DFT results

compound  system  theory  remark  maximum atom-resolved spin moment [μB]
Cs2TlMnCl6  (110) film, about 8 Å thick (on the ordered crystal's own axes), with F for the outermost Cl  DFT (PBEsol)  doubtful  3.201